DFT results

GGA-PBE gives Li substituting for Mg in geikielite (MgTiO3) in R-3 (1 in 8) a calculated widest band gap in the vicinity of the Fermi level of 3.532 eV and a calculated E_gap (HOMO-LUMO) of 0.000 eV. In experiments on undoped MgTiO3 (R-3), the band gap is 3.7 eV (298 K).